Calculated properties

Mg2Ir5CoB2 (space group P4/mbm), neutral Co vacancy (V_Co), cell size N_atoms = 40; N12; DOS near EF (about ±0.4 eV) 0.666 states/eV per atom; spin polarization near EF -22.68 %; total spin moment ms of the cell 7.089 μ_B; maximum atom-resolved spin moment 1.755 μ_B
Ba2Pt8As (space group Cm); optB88-vdW; DOS near EF (about ±0.4 eV) 0.530 states/eV per atom